{"formula": "surface reaction Co(PF3)2_ads → Co(PF3)_ads + PF3_ads on CoSi2(111), Si termination", "xc": "rev-vdW-DF2", "remark": "this method missed its lab check", "forward barrier Ea,fwd, referenced to the adsorbed reactant [eV]": 0.82}